Computed values

Within PBEsol, SnGe2SeTe2 (Cm) (uniaxial [010] strain of +1.5%) is found to have an elastic strain energy of 1.191 meV/atom and a σ (uniaxial, tension positive) of 1.009 GPa.
Within r2SCAN, zircon-type scandium phosphate (I41/amd) (uniaxial [100] strain of +1.6%) is found to have an elastic strain energy of 1.847 meV/atom and a σ (uniaxial, tension positive) of 3.932 GPa.
Within LDA, HgAsSb (P3m1) (+2% biaxial strain in the (0001) plane, other dimensions held) (remark: doubtful: it relaxed to a cell whose proportions differ from the given one's by over 8%) is found to have an elastic strain energy of 7.200 meV/atom and a half-trace of the in-plane stress tensor (compression negative) of 2.152 GPa.
Within MACE-MPA-0 (machine-learned potential), Ni2PdB (Cmcm) ((001) plane strained biaxially by +0.5%) is found to have an elastic strain energy of 0.409 meV/atom and a half-trace of the in-plane stress tensor (compression negative) of 1.232 GPa.
Within PET-OMat-S (machine-learned potential), CrRh (Pmma) (+1.8% shear strain between [010] and [001]) is found to have an elastic strain energy of 0.960 meV/atom and a σ_shear of 1.341 GPa.
Within PET-MAD-S 1.6+D3(BJ) (machine-learned potential), TaLaN2O (Fmmm) ((001) plane strained biaxially by -0.75%) is found to have an elastic strain energy of 1.721 meV/atom and a half-trace of the in-plane stress tensor (compression negative) of -2.910 GPa.
Within GFN1-xTB (tight binding), kawazulite (Bi2Te2Se) (uniaxially strained by +4.5% along [11-20], zero transverse strain) is found to have an elastic strain energy of 13.74 meV/atom and a σ (uniaxial, tension positive) of 3.186 GPa.
AlBN2 (P3m1) (+1.5% biaxial strain in the (0001) plane) was studied in PET-OMat-S (machine-learned potential), where its elastic strain energy equals 5.914 meV/atom and its half-trace of the in-plane stress tensor (compression negative) equals 7.367 GPa.
cubic spinel germanium nitride ((110) plane strained biaxially by -2.4%) was studied in PET-OMAD-S (machine-learned potential), where its elastic strain energy equals 19.52 meV/atom and its half-trace of the in-plane stress tensor (compression negative) equals -13.78 GPa.
Within MACE-MPA-0 (machine-learned potential), In4Ga3As4Sb3 (R3m) ((0001) plane strained biaxially by -2%) is found to have an elastic strain energy of 7.799 meV/atom and a half-trace of the in-plane stress tensor (compression negative) of -2.153 GPa.
3R-CuScO2 ((0001) plane strained biaxially by +3%) was studied in PBEsol, where its elastic strain energy equals 14.20 meV/atom and its half-trace of the in-plane stress tensor (compression negative) equals 6.260 GPa.
Cu2Ni9Fe (P4/mmm) (uniaxial [001] strain of -2.4%) was studied in PET-OMat-S (machine-learned potential), where its elastic strain energy equals 2.555 meV/atom and its σ (uniaxial, tension positive) equals -2.986 GPa.
Within PET-OMAD-S (machine-learned potential), CuAg (P4/mmm) (uniaxially strained by +2% along [100], zero transverse strain) is found to have an elastic strain energy of 3.085 meV/atom and a σ (uniaxial, tension positive) of 3.395 GPa.
NiPd3PtFe5 (P4mm) ((100) plane strained biaxially by -1.5%) was studied in PBEsol (remark: doubtful), where its elastic strain energy equals 8.058 meV/atom.
Within MACE-MPA-0 (machine-learned potential), Ni6Sc4SiGe (P-3m1) (uniaxially strained by +1.6% along [11-20], zero transverse strain) is found to have an elastic strain energy of 2.366 meV/atom and a σ (uniaxial, tension positive) of 3.287 GPa.
Within HSE06, Sn3Pd8 (C2/m) (uniaxial [100] strain of +3%) is found to have an elastic strain energy of 1.368 meV/atom and a σ (uniaxial, tension positive) of 1.129 GPa.
SnPb3Se2Te2 (P4/mmm) (uniaxial [110] strain of +0.75%) was studied in PET-OMat-S (machine-learned potential), where its elastic strain energy equals 0.527 meV/atom and its σ (uniaxial, tension positive) equals 0.699 GPa.
Within SevenNet-l3i5 (machine-learned potential), Sn3Ge12Si (R3m) ((0001) plane strained biaxially by +0.8%) is found to have an elastic strain energy of 0.915 meV/atom and a half-trace of the in-plane stress tensor (compression negative) of 0.717 GPa.
Within PET-OMat-S (machine-learned potential), SrCsCO3F (P-6m2) ((11-20) in-plane biaxial strain of -3%, no out-of-plane cell relaxation) is found to have an elastic strain energy of 11.19 meV/atom and a half-trace of the in-plane stress tensor (compression negative) of -3.578 GPa.
Hg3ZnS2Se2 (P3m1) (+1% uniaxial strain along [1-100], other dimensions held) was studied in LDA, where its elastic strain energy equals 0.515 meV/atom and its σ (uniaxial, tension positive) equals 0.780 GPa.
Within r2SCAN, Ga4CdSb4Se (R3m) ((0001) plane strained biaxially by +0.8%) is found to have an elastic strain energy of 1.203 meV/atom and a half-trace of the in-plane stress tensor (compression negative) of 0.920 GPa.
Within PBEsol, Ir3Te4 (R-3m) ((11-20) in-plane biaxial strain of +1.6%, no out-of-plane cell relaxation) (remark: doubtful: two programs disagree under PBEsol) is found to have an elastic strain energy of 5.216 meV/atom.
MgGeO3 (magnesium metagermanate) (P21/m) (uniaxial [010] strain of -3%) was studied in MACE-MPA-0+D3(BJ) (machine-learned potential), where its elastic strain energy equals 9.008 meV/atom and its σ (uniaxial, tension positive) equals -7.906 GPa.
Within GAM, Ga5As2Sb3 (I-4m2) (+2.4% uniaxial strain along [110]) is found to have an elastic strain energy of 2.770 meV/atom and a σ (uniaxial, tension positive) of 1.442 GPa.